Formula  Space group  System  Theory  Remark  Calculated energy gap [eV]  experimental value
tin monosulfide (SnS)  Pnma  -  hybrid DFT (HSE06)  doubtful: the k-points may have missed a band edge, or a crossing of bands  1.08  band gap = 1.06 eV (single crystal, 300 K, indirect, XPS and IPES)
WZr2TiSi4  Pm  on the lattice of HfZr2TiSi4  DFT (r2SCAN)  -  0.00  -
KLiNb2Se4  P-3m1  -  HSE06@PBE  -  1.03  -
Ga2InN4Sc  Pm  ε = +4.5% along [100], all other strain components zero  GLLB-SC  -  2.18  -
AgBr  F-43m  +1.5% biaxial strain in the (001) plane  GW (G₀W₀@PBE)  -  2.38  unstrained AgBr (Fm-3m): band gap = 2.68 eV (indirect)
Al2LaO6Y  R32  -  hybrid DFT (HSE06)  -  6.24  -
CdMg2O6Zn3  Cm  -  HSE06@PBE  -  2.54  -
MgPbO2  -  sheet, -1.5% biaxial strain in its plane  PBE0@PBE  -  4.59  -
Ga3Al3N3As2P  P31m  -2.4% biaxial strain in the (0001) plane  DFT (r2SCAN)  -  0.00  -
MoSeTe  -  2D sheet  DFT (PBEsol)  doubtful: the gap is so narrow that the bands may be crossed or inverted  0.07  -
FeMnPd6  P4/mmm  +0.75% biaxial strain parallel to (001)  DFT (PBEsol)  -  0.00  -
HfMoSe4  P-3m1  -  optB86b-vdW  -  0.00  -